When interstitial C at the coincidence interface of Si-terminated CoSi2(111) with Ti(0001) (most stable interstitial site, one solute atom per 0.86 nm², matched at 7:12 surface cells, rotated by 10.9°, Ti strained by -2.2% and -2.2%) is calculated with DFT (r2SCAN) (remark: not checked against measurements; an idealized interface, with no sites tried inside the Ti; the partner has distorted; it's nearly two separate defects in one place; it has slipped into the other material's first layer; the host has moments that may be an artifact; the interface was relaxed in a higher electronic state), the segregation energy from its most stable form, which pushes one Co off its site into an interstice, in bulk CoSi2 (negative if bound) is -4.46 eV.

When interstitial B at the coincidence interface of Si-terminated CoSi2(111) with two sheets of graphene (solute coverage of one atom per 1.10 nm², surface unit cells matched 3:7, relative rotation 10.9°, 0.1% and 0.1% strain on graphene) is calculated with RPBE+D4 (remark: not checked against measurements; an idealized interface, with no sites tried inside the graphene; it's nearly two separate defects in one place), the segregation energy from its most stable form, which pushes one Co off its site into an interstice, in bulk CoSi2 (negative if bound) (most stable site) is -0.63 eV.

We ran DFT (PBEsol) on interstitial F at the coincidence interface of Si-terminated CoSi2(111) with β-Si3N4(0001) (one solute atom per 0.49 nm², matched at 4:1 surface cells, rotated by 0°, Si3N4 strained by -1.2% and -1.2%) (remark: not checked against measurements; an idealized interface, with no sites tried inside the Si3N4; depends on the coverage, as the cell is narrow) and found that its segregation energy from its most stable form, which pushes one Co off its site into an interstice, in bulk CoSi2 (negative if bound) (most stable site) is -1.68 eV.

We ran DFT (r2SCAN) on B_i at the Σ3 (112)[1-10] symmetric tilt GB of fluorite-structured CoSi2 (1.04 nm² per solute atom) (remark: not checked against measurements; it's nearly two separate defects in one place) and found that its segregation energy from its most stable form, which pushes one Co off its site into an interstice, in bulk CoSi2 (negative if bound) (most stable site) is -0.21 eV.